DFT results

HSE06 predicts that As1 Ba4 Se2 in P2₁/m, No. 11 has a mean density of states in a window of roughly ±0.4 eV centred on EF of 0.501 states/eV per atom.